Simulation summary

[rev-vdW-DF2] MoSe₄V (P6̄m2): net magnetic moment = 0.13 μB per atom
[SevenNet-0 (machine-learned potential)] Sr2MgWO6 (I4/m), -3.6% biaxial strain in the (001) plane, other dimensions held: energy relative to the unstrained cell = 31.67 meV/atom, mean in-plane stress, positive in tension = -11.95 GPa
[MACE-MPA-0 (machine-learned potential)] BiSbSe₄ (Cmmm): volume = 30.9 Å³ per atom
[EAM (force field)] Co₃Pd₂ (R3̄m): bulk modulus = 184 GPa
[CHGNet 0.3.0 (machine-learned potential)] PtSSe, 2D sheet, +4.8% biaxial strain in its plane: energy relative to the unstrained cell = 23.33 meV/atom, mean in-plane stress, positive in tension = 2.172 N/m
[PBE0] rock salt FK: calculated smallest direct gap = 9.022 eV [lab value: band gap 11.0 eV (rock-salt, approximate)]
[DFT-PBE] Cd₃Ga₂O₈Sn (Cm): shortest distance from Cd to its first shell of neighbours = 2.167 Å, longest distance from Cd to its first shell of neighbours = 2.778 Å
[DFT-PBEsol] CGe₂Si₂Sn (I4̄m2), -1.6% biaxial strain in the (001) plane: strain normal to the (001) plane = 1.736 %